Computed values

According to r2SCAN+rVV10, In2GeTe4 (I-4) has an electron eff. mass (ab plane) of 0.39 m₀ and a m_e* along c of 0.86 m₀.
At the r2SCAN meta-GGA level, Li3Sr3La5O12 (Pm) shows an electron effective mass along the b axis of 0.74 m₀, an electron effective mass along a of 0.77 m₀ and a m_e* along c of 12 m₀.
At the r2SCAN meta-GGA level, LiB5O7(OH)2 (P21/c) shows an electron effective mass m_e* at 2° to [10−1] of 0.69 m₀ and an electron effective mass perpendicular to that direction of 0.60 m₀.
According to r2SCAN meta-GGA, Pb2CdNpO6 (P21/c) has an effective mass m_n* for electrons 3° away from the a axis of 6.5 m₀, an electron effective mass along the b axis of 9.5 m₀ and a m_e* (3° from c*) of 17 m₀.
According to r2SCAN meta-GGA, La2YbS4 (I-42d) has an electron eff. mass (ab plane) of 0.72 m₀ and a m_e* along c of 0.89 m₀.
According to r2SCAN meta-GGA, Ta2Pt3S8 (Pbam) has a m_e* along c of 0.23 m₀, an electron effective mass along the b axis of 2.7 m₀ and an electron effective mass along a of 4.2 m₀.
At the r2SCAN+rVV10 level, LiAg2LaCl6 (R3) shows an electron eff. mass (ab plane) of 0.55 m₀ and a m_e* along c of 0.62 m₀.
At the r2SCAN meta-GGA level, Li2CaUSe4 (P2/m) shows a m_e* along c of 2.0 m₀ and an electron effective mass along the b axis of 2.3 m₀.
At the r2SCAN meta-GGA level, Cm2O2Se (P-3m1) shows an electron eff. mass (ab plane) of 0.82 m₀ and a m_e* along c of 0.64 m₀.
According to r2SCAN+rVV10, Cs2AgNdI6 (P-3m1) has an electron eff. mass (ab plane) of 0.56 m₀ and a m_e* along c of 8.9 m₀.
According to r2SCAN+rVV10, SrHoInCl6 (P-31c) has an electron eff. mass (ab plane) of 2.5 m₀ and a m_e* along c of 0.98 m₀.
At the r2SCAN meta-GGA level, Na6ZnO4 (P63mc) shows an electron eff. mass (ab plane) of 0.34 m₀ and a m_e* along c of 0.38 m₀.